DFT results

La2ZnSe2Br4 (C2), temperature: 300 by Boltzmann equation in PET-MAD, on a structure that the potential relaxed and DFT didn't -> share of the lattice thermal conductivity that is tunnelling between modes at 300 K by the Boltzmann equation in a learned potential 11 %, share of the heat-carrying phonons' scattering that is by four-phonon collisions at 300 K by the Boltzmann equation in a learned potential 6 %, free path beyond which half of the heat is carried at 300 K by the Boltzmann equation in a learned potential 15.7 nm
WP (I41md) by r2SCAN -> net magnetic moment 0.00 μB per atom